DFT results

In3AlSb4 (C2), neutral Al vacancy, 48-atom cell / hybrid DFT (HSE06) / calculated E_LUMO − E_HOMO: 0.000 eV
Ti4MnAu3 (P4/mmm), Zr substituting for Ti (13-fold site), 6.25% Zr / DFT (PBEsol) (remark: doubtful) / total spin moment ms of the cell: 5.197 μB
3R-CuO2Y, substitutional rhodium on the copper site, 14.3% Rh doping / DFT (r2SCAN) (remark: doubtful: differences from other cells or methods may come from unequal k-meshes, smearings or other settings) / maximum site-projected spin moment: 1.381 μB
Hf2AlN MAX phase (P63/mmc), (10-10) surface, 13.7 Å film / DFT (PBEsol) / surface energy: 2.61 J/m2